the reaction (CH3)2NNH2* → N(CH3)2* + NH2* on Ir(111) precovered with 2.9 PF3 per nm², 1.03 nm² cell
functional: harmonic transition-state theory on rev-vdW-DF2
remark: this method missed its lab check on clean surfaces' barriers; may be too fast, as any rise to the separated fragments isn't counted
log10(k$_{f}$/s⁻¹) at 200 °C: 11.2
log10(k$_{f}$/s⁻¹) at 300 °C: 11.6
log10(k$_{f}$/s⁻¹) at 400 °C: 11.9

reaction ZrI4* + Al* → ZrI3* + AlI* on Al-terminated D023-ZrAl3(110)
functional: harmonic transition-state theory on RPBE//rev-vdW-DF2
remark: the saddle is only one stage's, and another may be higher; DFT didn't follow the whole path
log10 of the forward rate constant in site⁻¹ s⁻¹ at 200 °C and unit coverages: 6.2
log10 of the forward rate constant in site⁻¹ s⁻¹ at 300 °C and unit coverages: 7.4
log10 of the forward rate constant in site⁻¹ s⁻¹ at 400 °C and unit coverages: 8.2
log₁₀(k_−1/s⁻¹), reverse step, per site with θ = 1 for each reacting adsorbate, T = 300 °C: 8.8

the reaction SiH3Cl* → SiH3* + Cl* on Co/Si-terminated CoSi(100) precovered with 13.7 Si per nm², 1.17 nm² cell
functional: harmonic transition-state theory on RPBE//rev-vdW-DF2
remark: the reactant is unbound in this method, so this means little
log10(k$_{f}$/s⁻¹) at 200 °C: 3.4
log10(k$_{f}$/s⁻¹) at 300 °C: 4.8
log10(k$_{f}$/s⁻¹) at 400 °C: 5.7

reaction Ru(cod)(CO)3* → Ru(cyclo[CCH2CH2CHCHCH2CH2CH])(CO)3* + H* on Ru(0001) precovered with 10.1 H per nm², 1.59 nm² cell, cod: 1,5-cyclooctadiene
functional: harmonic transition-state theory on RPBE//rev-vdW-DF2
remark: a bond is so stretched that an adsorbate may be little more than its pieces; a ligand is bound by another atom than usual; the barrier may be far too high, as the path may not begin at the reactant's lowest pose; the search may have missed a lower arrangement of the layer; only an estimate, as no saddle converged; may be too fast, as any rise to the separated fragments isn't counted
log10(k$_{f}$/s⁻¹) at 200 °C: 7.0
log10(k$_{f}$/s⁻¹) at 300 °C: 8.1
log10(k$_{f}$/s⁻¹) at 400 °C: 8.8

reaction Ti(N(CH3)2)4* → Ti(CH3NCH2)(N(CH3)2)3* + H* on Si-terminated C54-TiSi2(111) precovered with 7.7 CH3 per nm², A = 1.82 nm²
functional: harmonic transition-state theory on r2SCAN+rVV10//rev-vdW-DF2
remark: the same calculation in rev-vdW-DF2 missed its lab check on clean surfaces' barriers; the surface itself rearranges; may be too fast, as any rise to the separated fragments isn't counted
log10(k$_{f}$/s⁻¹) at 200 °C: -7.0
log10(k$_{f}$/s⁻¹) at 300 °C: -3.7
log10(k$_{f}$/s⁻¹) at 400 °C: -1.4
log₁₀ of the reaction probability per gas-surface collision at 300 °C, without blocking by the layer: -17.3

SiH$_{3}$N(CH$_{3}$)$_{2}$(ads) → SiH$_{2}$N(CH$_{3}$)$_{2}$(ads) + H(ads) on NbSi$_{2}$(10$\bar{1}$2) (Si termination, Si precoverage 13.7 nm⁻²), A = 1.53 nm²
functional: harmonic transition-state theory on optB88-vdW//rev-vdW-DF2
remark: the same calculation in rev-vdW-DF2 missed its lab check on clean surfaces' barriers; the surface itself rearranges; the layer has a lower arrangement that the search missed; the barrier may be too high, as the path starts above the reactants' lowest state; may be too fast, as any rise to the separated fragments isn't counted
log10(k$_{f}$/s⁻¹) at 200 °C: 3.2
log10(k$_{f}$/s⁻¹) at 300 °C: 5.0
log10(k$_{f}$/s⁻¹) at 400 °C: 6.2

elementary step SiHCl$_{3}$* → H* + SiCl$_{3}$* on an Si-terminated MnP-type RhSi(011) slab (lattice setting b < a < c) carrying 12.6 preadsorbed Si per nm², A = 1.58 nm²
functional: harmonic transition-state theory on r2SCAN+rVV10//rev-vdW-DF2
remark: the same calculation in rev-vdW-DF2 missed its lab check on clean surfaces' barriers; the search may have missed a lower arrangement of the layer; may be too fast, as any rise to the separated fragments isn't counted
log10(k$_{f}$/s⁻¹) at 200 °C: 8.9
log10(k$_{f}$/s⁻¹) at 300 °C: 9.5
log10(k$_{f}$/s⁻¹) at 400 °C: 9.8
log₁₀ of the surface reaction probability per collision from the gas phase at 300 °C: -2.9

reaction SiH2I2* → SiHI2* + H* on Si-terminated tetragonal MoSi2(112) precovered with 3.6 (Cp) per nm², A = 1.65 nm²
functional: harmonic transition-state theory on r2SCAN+rVV10//rev-vdW-DF2
remark: the same calculation in rev-vdW-DF2 missed its lab check on clean surfaces' barriers; the layer rearranges into a higher form than its reference, and a lower one may exist; the search may have missed a lower arrangement of the layer; the barrier may be too low, as DFT didn't follow the whole path
log10(k$_{f}$/s⁻¹) at 200 °C: -2.3
log10(k$_{f}$/s⁻¹) at 300 °C: 0.2
log10(k$_{f}$/s⁻¹) at 400 °C: 2.0
log₁₀(k_−1/s⁻¹), reverse step, per site with θ = 1 for each reacting adsorbate, T = 300 °C: 1.4
log₁₀ of the reaction probability per gas-surface collision at 300 °C, without blocking by the layer: -13.1

elementary step SiH$_{2}$Cl$_{2}$* → SiHCl$_{2}$* + H* on NiSi(111) (Ni/Si termination, CO precoverage 8.6 nm⁻²), A = 1.16 nm²
functional: harmonic transition-state theory on rev-vdW-DF2
remark: this method missed its lab check on clean surfaces' barriers; the surface itself rearranges; the barrier may be too high, as the path starts above the reactants' lowest state
log10(k$_{f}$/s⁻¹) at 200 °C: -2.5
log10(k$_{f}$/s⁻¹) at 300 °C: 0.0
log10(k$_{f}$/s⁻¹) at 400 °C: 1.7

reaction between surface-bound Ta(NH$_{2}$)I$_{4}$ and one hydrogen adatom to give Ta(NH$_{2}$)I$_{3}$ and HI, both adsorbed, on the N-terminated (10$\bar{1}$1) face of epsilon-phase TaN
functional: harmonic transition-state theory on r2SCAN+rVV10//rev-vdW-DF2
remark: the same calculation in rev-vdW-DF2 missed its lab check on barriers; the barrier may be far too high, as the path may not begin at the reactant's lowest pose; no saddle, and the path may rise further
log10 of the forward rate constant in site⁻¹ s⁻¹ at 200 °C and unit coverages: -12.4
log10 of the forward rate constant in site⁻¹ s⁻¹ at 300 °C and unit coverages: -8.0
log10 of the forward rate constant in site⁻¹ s⁻¹ at 400 °C and unit coverages: -4.9
log₁₀(k_−1/s⁻¹), reverse step, per site with θ = 1 for each reacting adsorbate, T = 300 °C: 2.9

NH$_{3}$(ads) → NH$_{2}$(ads) + H(ads) on Rh(211) with 1.7 nm⁻² of preadsorbed hexafluoroacetylacetonate, 1.78 nm² cell, hfac: hexafluoroacetylacetonate
functional: harmonic transition-state theory on r2SCAN+rVV10//rev-vdW-DF2
remark: the same calculation in rev-vdW-DF2 missed its lab check on clean surfaces' barriers; the layer has a lower arrangement that the search missed; the search may have missed a lower arrangement of the layer; the slab's lower magnetic state isn't used
log10(k$_{f}$/s⁻¹) at 200 °C: 1.5
log10(k$_{f}$/s⁻¹) at 300 °C: 3.5
log10(k$_{f}$/s⁻¹) at 400 °C: 4.9
log₁₀(k_−1/s⁻¹), reverse step, per site with θ = 1 for each reacting adsorbate, T = 300 °C: 2.5

the reaction SiHCl3* → SiCl3* + H* on Si-terminated CoSi2(111) precovered with 3.6 CO per nm², 1.12 nm² cell
functional: harmonic transition-state theory on RPBE//rev-vdW-DF2
remark: may be too fast, as any rise to the separated fragments isn't counted; the reactant is unbound in this method, so this means little
log10(k$_{f}$/s⁻¹) at 200 °C: 3.1
log10(k$_{f}$/s⁻¹) at 300 °C: 4.7
log10(k$_{f}$/s⁻¹) at 400 °C: 5.9

the reaction Cu(P(CH3)3)(Cp)* → Cu(P(CH3)3)* + (Cp)* on Al-terminated θ-CuAl2(001) precovered with 6.0 C2H5 per nm², 1.83 nm² cell
functional: harmonic transition-state theory on optB88-vdW//rev-vdW-DF2
remark: the same calculation in rev-vdW-DF2 missed its lab check on clean surfaces' barriers; the surface itself rearranges; it may split as it lands; the saddle has no imaginary mode on a rigid slab; the layer rearranges into a higher form than its reference, and a lower one may exist; the search may have missed a lower arrangement of the layer; getting through the layer probably has a higher barrier; may be too fast, as any rise to the separated fragments isn't counted
log10(k$_{f}$/s⁻¹) at 200 °C: -12.6
log10(k$_{f}$/s⁻¹) at 300 °C: -8.8
log10(k$_{f}$/s⁻¹) at 400 °C: -6.1

H$_{2}$* → 2 H* on the (110) facet of NiAl, Al/Ni-terminated and precovered with 14.9 H per nm², A = 0.94 nm²
functional: harmonic transition-state theory on RPBE//rev-vdW-DF2
remark: DFT didn't follow the whole path
log10(k$_{f}$/s⁻¹) at 200 °C: 4.8
log10(k$_{f}$/s⁻¹) at 300 °C: 5.7
log10(k$_{f}$/s⁻¹) at 400 °C: 6.4
log₁₀ of the reaction probability per gas-surface collision at 300 °C, without blocking by the layer: -5.6

reaction Mo(C$_{6}$H$_{6}$)(CO)$_{3}$* → Mo(cyclo[CCHCHCHCHCH])(CO)$_{3}$* + H* on Mo(110) precovered with 9.1 NH per nm², A = 1.75 nm²
functional: harmonic transition-state theory on rev-vdW-DF2
remark: this method missed its lab check on clean surfaces' barriers; the layer rearranges into a lower form than its reference; the barrier may be too high, as the path starts above the reactants' lowest state; counts from the reactant's rearranged layer; the top may be too high, as its layer is in a higher form than the reactant's; may be too fast, as any rise to the separated fragments isn't counted
log10(k$_{f}$/s⁻¹) at 200 °C: -1.3
log10(k$_{f}$/s⁻¹) at 300 °C: 1.3
log10(k$_{f}$/s⁻¹) at 400 °C: 3.2

reaction ScCp2Cl* → Sc(cyclo[CCHCHCHCH])CpCl* + H* on Sc/Si-terminated ScSi(010) (axes c < a < b)
functional: harmonic transition-state theory on rev-vdW-DF2
remark: this method missed its lab check on barriers
log10(k$_{f}$/s⁻¹) at 200 °C: 7.9
log10(k$_{f}$/s⁻¹) at 300 °C: 8.8
log10(k$_{f}$/s⁻¹) at 400 °C: 9.5
log₁₀(k_−1/s⁻¹), reverse step, per site with θ = 1 for each reacting adsorbate, T = 300 °C: 3.1
log₁₀ of the surface reaction probability per collision from the gas phase at 300 °C: 0.0